With DFT-PBE, we obtain for Br substituting for Te in wurtzite MgTe [P63mc] (under -0.5% of biaxial strain in the (0001) plane, 1 in 18) (remark: doubtful) a total magnetization of the cell of 0.451 μB and a maximum local spin moment of 0.010 μB.

With DFT-PBEsol, we obtain for α-tungsten diphosphide(100) surface (t_film = 3.7 Å) an E_surf of 1.74 J/m^2.

Calculations on rhombohedral B2NP(11-20) surface [#160] (t_film = 8.7 Å) with DFT-PBE yield a valence band maximum below the vacuum level of 4.79 eV.

Calculations on orthorhombic WIrO4 [#65] with DFT-PBE yield an electronic density of states near the Fermi level (within about 0.2 eV) of 0.278 states/eV per atom, a modulus of rigidity (Hill average) of 92.41 GPa and a Young's modulus (Voigt–Reuss–Hill average) of 248.2 GPa.

Calculations on a nanosheet of 3R-molybdenum diselenide (1L) with DFT (LDA) yield a hole eff. mass (directional harmonic avg.) of 0.664 mₑ.

With DFT (LDA), we obtain for a nanosheet of orthorhombic WMoSe4 [#59] (2 layers thick) a cleavage energy of 0.30 J/m^2.

With PBE+D3, we obtain for the (11-20) surface of Zn2SeTe [P3m1] (8.4 Å film) a valence band maximum below the vacuum level of 5.55 eV.

Calculations on orthorhombic SnSi2Ge3(100) surface [#31] (H-passivated thin film, t = 4.0 Å) with PET-OMAD-S (machine-learned potential) yield a surface energy referenced to the bulk and molecular H2 of 0.253 J/m^2.

Calculations on monoclinic Mg3Zn4CdS8 [#6] with DFT (LDA) yield a ρ_calc of 3.563 g/cc, a mean nearest-neighbor separation of 2.335 Å, an a of 6.724 Å, a unit-cell edge length b of 3.861 Å, a c lattice constant of 12.62 Å and a ∠(a, c) of the conventional cell of 90.17 deg.

With DFT-PBE, we obtain for the neutral Zn vacancy (V_Zn) (site 5 of 5) in monoclinic Zn5SSe4 [#8] (30-atom supercell, referenced to the pure elements) a defect formation enthalpy ΔH_f of 3.15 eV.

With DFT-PBEsol, we obtain for an O substitutional on N (O_N) (site 6 of 6) in trigonal In2AlN3 [#156] (1-in-18 replacement) (remark: doubtful) a substitution energy of -1.73 eV.

With EAM (force field), we obtain for W4Mo3 [I4/mmm] (remark: without LO-TO splitting) a highest-frequency Γ mode without LO–TO splitting of 242 1/cm.